Computed values

Within hybrid DFT (HSE06), Mn on Si's site in Si2ON2 in Cmc21 (remark: this method missed its lab check on levels) is found to have a zero phonon line (hole capture at charge -2) of 3.81 eV, a relaxation energy (hole capture at charge -2) of 1.06 eV, a mean phonon energy (hole capture at charge -2) of 93 meV, a lower bound on the Huang Rhys factor (hole capture at charge -2) of 11.4, a classical barrier to nonradiative capture (hole capture at charge -2) of 1.80 eV and an emission peak if radiative (hole capture at charge -2) of 2.76 eV.